With r2SCAN, we obtain for a Si_Ga center in ZrCu2Ga in Fm-3m (1/8 substitution) a lattice constant a of 6.172 Å, a mean distance from the doped site to its 8 nearest neighbours of 2.642 Å and a change in volume per atom of -0.436 %.

Calculations on a Cd_Al center (site 2 of 2) in NbNiAl2 in I-4m2 (x_Cd = 5.56%) with r2SCAN yield a lattice constant a of 3.804 Å, a lattice constant c of 8.108 Å, a mean distance from the doped site to its 12 nearest neighbours of 2.805 Å and a change in volume per atom of 0.971 %.

Calculations on Bi2S3 in P-1 with r2SCAN yield a lattice constant a of 4.050 Å, a lattice constant b of 8.968 Å and a lattice constant c of 11.31 Å.

With r2SCAN, we obtain for Cu substituting for Zn in ZnGeH6 in R-3 (1 in 4) a lattice constant a of 4.708 Å, a lattice constant c of 11.70 Å, a mean distance from the doped site to its 6 nearest neighbours of 1.649 Å and a change in volume per atom of -7.076 %.

Calculations on CdS in P1 with PBEsol yield a lattice constant a of 4.120 Å, a lattice constant b of 4.120 Å and a lattice constant c of 20.30 Å.

With HSE06, we obtain for Ba2NiF6 in P-3m1 a lattice constant a of 5.777 Å, a lattice constant c of 4.521 Å, a density of 5.684 g/cm³, a mean distance to the nearest neighbour of 2.180 Å and a mean distance from Ba to its 12 nearest neighbours of 2.837 Å.

With r2SCAN, we obtain for Hf2Ta3VC6 in C2/m a lattice constant a of 10.51 Å, a lattice constant b of 3.165 Å and a lattice constant c of 8.977 Å.

Calculations on a Pb_Cu center in Ba2AuCuAs2 in P-6m2 (1/4 substitution) with r2SCAN yield a lattice constant a of 4.503 Å, a lattice constant c of 9.407 Å, a mean distance from the doped site to its 3 nearest neighbours of 2.900 Å and a change in volume per atom of 3.939 %.